DFT results

Task: estimate the N12 result for tetragonal CuTi3Zn2(110) surface (P4/mmm) (3.9 Å thick film).
Answer: density of states within about 0.2 eV of the Fermi energy 2.161 states/eV per atom

Task: estimate the hybrid DFT (HSE06) result for tetragonal HfMn2Ta(110) surface (P4/mmm) (4.3 Å thick film).
Answer: density of states within about 0.2 eV of the Fermi energy 0.669 states/eV per atom, spin polarization near the Fermi level -22.42 % and max. atomic spin moment ms 3.319 Bohr magnetons

Q: What does MGGAC give for orthorhombic Ag2AlAu5(100) surface (Pbam) (14.0 Å thick film) (remark: doubtful)?
A: The density of states within about 0.2 eV of the Fermi energy is 0.228 states/eV per atom.

Task: estimate the DFT-PBEsol result for tetragonal IrNb4Ti4 (I4/mmm).
Answer: density of states within about 0.2 eV of the Fermi energy 1.444 states/eV per atom, C11 245.4 GPa, C12 109.7 GPa, C13 134.4 GPa, C33 221.2 GPa and C44 26.94 GPa

Task: estimate the HISS result for orthorhombic BiCuO3(100) surface (Pnma) (13.2 Å thick film).
Answer: density of states within about 0.2 eV of the Fermi energy 0.237 states/eV per atom

Task: estimate the DFT (r2SCAN) result for the (100) surface of PtSnTe (Pca21) (9.7 Å film).
Answer: density of states within about 0.2 eV of the Fermi energy 0.316 states/eV per atom

Task: estimate the MS-PBEl result for tetragonal BiMg8 (I4/mmm).
Answer: density of states within about 0.2 eV of the Fermi energy 0.399 states/eV per atom

Task: estimate the DFT (r2SCAN) result for hexagonal PdZn5 (P-62m).
Answer: density of states within about 0.2 eV of the Fermi energy 0.245 states/eV per atom